Calculated properties

Calculations on Pd₇Zn (Fm3̄m) with HSE06 yield a volume of 14.7 Å3/atom.
With HSE06, we obtain for Pd2AgAl (P4/mmm) a calculated energy band gap of 0.00 eV.
With r2SCAN, we obtain for Ti₃RuCu₄ (P4/mmm) a volume of 13.4 Å3/atom.
With r2SCAN+rVV10, we obtain for WZr₂S₃Se₃ (P3m1) a formation energy per atom of -1.24 eV per atom.
With LDA, we obtain for AuInSn (Pmn21) a calculated energy band gap of 0.00 eV.
Calculations on LaZnCd (P6₃/mmc) with PET-OMat-S (machine-learned potential) (remark: doubtful: the cell and its end members may not have kept one structure) yield a mixing enthalpy with respect to P6/mmm LaCd₂ and P6/mmm LaZn₂ of 23.15 meV/atom.
Calculations on ZrFe₅ (F4̄3m) with EAM (force field) yield a Hill shear modulus of 88.19 GPa, an aggregate Young's modulus Y (VRH) of 231.3 GPa, a single-crystal elastic constant C11 of 296.9 GPa, a single-crystal elastic constant C12 of 158.1 GPa, a single-crystal elastic constant C44 of 103.5 GPa and a maximum phonon frequency at Γ (simulation cell) of 471.2 cm^-1.
Calculations on Co₂RhNi₃Mg₆ (Immm) with r2SCAN yield a DOS within ~0.4 eV of E_F of 0.634 states/eV per atom.